Q: What does r²SCAN+rVV10 give for NaCaP in P-62m, hexagonal?
A: The V/N is 22.4 Å³/atom.

Task: estimate the r²SCAN+rVV10 result for thallium(I) dichromate in C2/c, monoclinic.
Answer: E_f -1.65 eV atom⁻¹

Task: estimate the HSE06 hybrid DFT result for stannous monofluorophosphate in P2_1/c, monoclinic.
Answer: theoretical minimum direct band gap 4.45 eV

Q: What does r²SCAN+rVV10 give for RbMn2AuAs2 in I4/mmm, tetragonal?
A: The E_f is -0.49 eV atom⁻¹.

Q: What does HSE06 hybrid DFT give for K2NbSbO6 in I4/mmm?
A: The net spin moment is 0.00 Bohr magnetons per atom.

Q: What does r2SCAN meta-GGA give for RbHg2 in Imma, orthorhombic?
A: The net spin moment is 0.00 Bohr magnetons per atom.

Q: What does r²SCAN+rVV10 give for rock-salt terbium monobismuthide (remark: 4f moments left out)?
A: The net spin moment is 0.00 Bohr magnetons per atom.

Task: estimate the DFT (PBEsol) result for Mg2VN3 in Cc, monoclinic.
Answer: E_f -1.02 eV atom⁻¹

Q: What does r2SCAN meta-GGA give for HfAu2 in I4/mmm, tetragonal (remark: the magnetic order is undecided)?
A: The maximum on-site magnetic moment is 0.09 μB, the μ0M is 0.04 T, the abs((N_↑ − N_↓)/(N_↑ + N_↓)) at EF is 28 % and the magnetic energy difference ΔE = E_other − EFM (lowest-energy other order) is 4 meV per magnetic atom.

Q: What does DD-RSH-CAM with spin-orbit coupling give for caesium calcium iodide in Cmcm, orthorhombic?
A: The offset of the lowest direct gap above the band gap calculated with DD-RSH-CAM is 0.18 eV.

Q: What does r²SCAN+rVV10 give for CdN2 in Pnnm, orthorhombic (spin polarisation off)?
A: The ρ is 6.17 g/cm^3, the energy of cohesion is 3.23 eV atom⁻¹ and the total DOS at the Fermi energy is 0.305 per eV per atom.

Q: What does r²SCAN+rVV10 with independent particles and HSE06's gap give for SrAuTeF in P4/nmm, tetragonal?
A: The ion-clamped dielectric constant within the independent-particle approximation (IPA) is 7.53, the polarization anisotropy of the absorption onset is 0.93 eV, the photovoltaic efficiency limit for an absorber thickness of 500 nm is 29.1 % and the α at λ = 589 nm is 4.03 per μm.